LAK ΔSCF on r²SCAN geometries run on amorphous indium gallium zinc oxide with an atomic ratio of In:Ga:Zn = 3:1:1, O atom (of a hydroxyl; neighbours Zn at 2.01 Å (which has 4 O), In at 2.13 Å (6 O), In at 2.63 Å (5 O); H at 0.973 Å; 0.97 Å from the defect) at interstitial H (charge -1; as a hydroxyl; nearest metals In at 2.5 Å, Zn at 2.7 Å, In at 2.7 Å, In at 2.8 Å and In at 3.1 Å) (remark: a learned potential made the glass; it may ionize in a larger cell; metals trap two of the electrons, and in HSE06 such forms are almost never as stable as charge +1; includes a lasting rearrangement of the glass; without the cell's charged background, about 0.2 eV higher per unit of positive charge) finished: ΔE_B(O 1s) with respect to the pristine-film O average = 0.88 eV
r²SCAN ΔSCF on HSE06 geometries run on SiO₂ on (111) silicon, O atom (bonded to 2 Si at 1.63 to 1.67 Å with an angle of 138°; 3.7 Å from the defect's centre; 0.8 Å into the amorphous SiO2 from the interface) at a Si dangling bond (backed by three Si, a centre of the Pb family) (charge -1; 0.4 Å into the Si from the interface) in a stack (remark: atoms' shifts narrowly missed their lab check; one small model of the interface) finished: ΔE_B(O 1s) referenced to the average line position inside the a-SiO₂ layer without the defect = -1.50 eV
HSE06 ΔSCF on r²SCAN geometries run on amorphous In-Ga-Zn oxide (In:Ga:Zn = 1:3:6), O atom (neighbours Zn at 1.91 Å (which has 3 O), Zn at 1.96 Å (5 O), In at 2.08 Å (4 O); 2.77 Å from the defect) at an O vacancy (charge 0; the missing O was bonded to 1 In, 1 Ga and 2 Zn; nearest metals Ga at 1.7 Å, Zn at 1.7 Å, Zn at 1.9 Å, In at 2.8 Å and Ga at 3.5 Å) (remark: not checked against measurements; a learned potential made the glass) finished: ΔE_B(O 1s) with respect to the pristine-film O average = -0.76 eV
PBEsol ΔSCF on HSE06 geometries run on SiO₂ on the (0001) and (000-1) surfaces of 4H-SiC, O atom (bonded to 2 Si at 1.58 to 1.75 Å with an angle of 155°; 2.3 Å from the defect's centre; 1.6 Å into the amorphous SiO2 from the interface at the C face (000-1) of 4H-SiC) at interstitial H (charge -1; 1.7 Å into the amorphous SiO2 from the interface at the C face (000-1) of 4H-SiC) in a stack (remark: atoms' shifts narrowly missed their lab check; one small model of the interface; atoms move off their sites) finished: O 1s core-level shift (CLS) referenced to the same atom in the defect-free cell = -1.67 eV, initial-state term of ΔE_B(O 1s) relative to the same atom in the defect-free model = -1.51 eV, final-state contribution to the O 1s core-level shift relative to the same atom without the defect = -0.16 eV